Computed values

According to LAK on r2SCAN geometries, an O atom (bonded to 1 In and 2 Zn at 1.92 to 2.05 Å) in a-InGaZnO4 (low density, 4.75 g/cc) (undefected host, quenched structure no. 4) (remark: such values missed their lab check; a learned potential made the glass) has a ¹⁷O quadrupolar coupling constant C_Q of 2.94 MHz.